Computed values

PBEsol on HSE06 geometries predicts that the complex formed by an O monovacancy and Mg-site Ti in MgO (magnesium oxide) (charge -1, spin 3/2, about C4v symmetry, nucleus: Mg with 5 O at 2.11 to 2.15 Å, 2.81 Å from the atom with the most spin, mean of 4 alike) (remark: not a gapped ground state in this method) has an e²qQ/h for ²⁵Mg of -3.10 MHz and a Voronoi atomic spin population ρ of 0.104 electrons.
RPBE//r2SCAN+rVV10 predicts that the reaction La(dmae)* + F* + Hdmae(g) → La(dmae)2* + HF(g) (dmae = 2-dimethylaminoethoxide) at a top La atom (originally bonded to 9 F) on LaF₃(0001) surface (1.33 nm² cell) (remark: not checked against measurements; a state may be metastable; crowded by its periodic images) has an energy change on ligand uptake of 1.05 eV.
RPBE ΔSCF on r2SCAN+rVV10 geometries predicts that a surface Pd atom (bonded to 9 Pd, and to O of the adsorbate; level with the adsorbate-free surface's top heavy atom; one of 6 alike) beside reacted O3 (split into O2 (on Pd) and O (on Pd)) on bare Pd(111) surface (coverage 0.95 per nm²) (remark: other products may be lower) has a Pd 3d5/2 BE (vs. E_F, one-point calibration to experiment) of 335.45 eV and a ΔE_B(Pd 3d5/2) relative to the substrate line of 0.36 eV.
G0W0@ωB97X-D3(BJ)//ωB97X-D3(BJ) gives gaseous Nb(NtBu)Br2 (name: dibromo(tert-butylimido)niobium) (remark: not checked against measurements) a vertical ionization energy from occupied level 19 (counted from the HOMO, degenerate levels as one) of 23.4 eV and a vertical ionization energy from occupied level 20 (counted from the HOMO, degenerate levels as one) of 27.0 eV.
HSE06 hybrid DFT predicts that O on As's site next to interstitial H in zinc-blende GaAs [F-43m] (charge +1, spin 1/2, about Cs symmetry, nucleus: As with 4 Ga at 2.45 Å, 6.09 Å from the atom with the most spin, mean of 2 alike) (remark: this charge is never the stable one; the sign means little, as η is near 1) has a ⁷⁵As NQCC of -3.56 MHz and an EFG asymmetry parameter η of 0.94.
LAK on r2SCAN geometries predicts that a Zn atom (bonded to 4 O; 3.64 Å from the defect) at an O vacancy (charge 0; the missing O was bonded to 2 In and 2 Zn; nearest metals In at 1.3 Å, Zn at 2.1 Å, In at 2.4 Å, Zn at 3.1 Å and Zn at 3.1 Å) in amorphous phase of In-Ga-Zn-O with 2:1:3 cation stoichiometry (remark: such values missed their lab check; a learned potential made the glass; the sign means little, as η is near 1) has a ⁶⁷Zn C_Q of -15.1 MHz.
rev-vdW-DF2 gives CO adsorbed on Si-terminated NbSi2(10-12) precovered with 11.7 O per nm² (1.53 nm² cell) (remark: this method missed its lab check on clean surfaces; the surface itself rearranges; the layer rearranges into a higher form than its reference, and a lower one may exist; the layer has a lower arrangement that the search missed; may include a further rebuilding of the surface) a surface binding energy of the adsorbate, E_b (negative if bound) of -1.33 eV and a coverage-induced change in adsorption energy from the clean surface (positive if weaker) of 0.09 eV.
r2SCAN meta-GGA gives a free-standing 1.78 nm thick (0001) film of Re [P63/mmc] (8 atomic layers, 300 K, current along [11-20]) (remark: not checked against measurements) a G_ball/W of 23.1 G₀/nm, an area-normalized ballistic conductance of 1.00 ×10¹⁵ S/m², an area-normalized ballistic conductance relative to bulk of 0.903 and a conductivity normalised by its bulk value at the same constant τ of 0.982.
HSE06 ΔSCF on r2SCAN+rVV10 geometries predicts that a C atom (bonded to 3 H and In; one of 2 alike) of intact adsorbed InMe3 on HfO₂(001) (monoclinic, clean surface) (coverage 0.95 per nm²) (remark: its lab check passed, but had no case like this; the surface is metastable, as it has a lower form) has a C 1s BE (vs. E_vac of the adsorbate-free surface, one-point calibration to experiment) of 289.38 eV.
r2SCAN on HSE06 geometries gives the complex formed by antisite Si on the N sublattice and Si-site B in β-silicon nitride [No. 176] (charge +1, spin 1/2, on the N site with 3 Si at a mean 1.73 Å, about C1 symmetry, nucleus: N with 1 B at 1.51 Å and 2 Si at 1.74 to 1.75 Å, 2.78 Å from the atom with the most spin) (remark: in a test radical the isotropic part was over 25% off the all-electron value) an a_iso(¹⁴N) of 30.3 MHz and a dipolar hyperfine coupling T of ¹⁴N (A∥ = A_iso + 2T) of 6.42 MHz.
r2SCAN+rVV10 gives Na-doped monoclinic ZrO₂ (P21/c) with Na on 6.25% of cation sites and charge-compensating vacancies on 4.69% of O sites (stress-free, one quasi-random Zr30Na2O61 cell) a β angle of 99.1 deg and a volume per cation of 35.27 Å3.
DD-RSH-CAM gives Y-site K in trigonal yttrium oxyfluoride (remark: the host's gap may be too wide) a (+1/−1) level relative to the valence band maximum of 2.73 eV, a (+1/−1) level's depth below the conduction band minimum of 5.80 eV, a (−1/−2) level relative to the valence band maximum of 3.08 eV and a (−1/−2) level's depth below the conduction band minimum of 5.45 eV.